First-principles data

amorphous AlF₃ model, ligand transfer F* + AlH(CH3)2 → H* + AlF(CH3)2, which hands H to a top Al atom (originally bonded to 5 F), surface area of 1.39 nm² per cell; HSE06-D3(BJ)//r²SCAN+rVV10 (remark: not checked against measurements; one site of one small amorphous model); lowest bound-state energy found, referenced to the separated reactants -2.22 eV; reaction energy from the most strongly bound state found to the separated products 2.06 eV
(100) HfF₄, ligand transfer F* + Al(CH3)3 → CH3* + AlF(CH3)2, which hands CH3 to a top Hf atom (originally bonded to 6 F; already with 1 CH3 in place of as many F), surface area of 1.52 nm² per cell; rev-vdW-DF2//r²SCAN+rVV10 (remark: not checked against measurements); lowest bound-state energy found, referenced to the separated reactants -1.07 eV
GaF3(01-12) at its fivefold site, ligand transfer F* + GeCl4 → Cl* + GeFCl3, which hands Cl to a top Ga atom (originally bonded to 5 F), 2.01 nm² cell; r²SCAN+rVV10 (remark: not checked against measurements); lowest bound-state energy found, referenced to the separated reactants -1.41 eV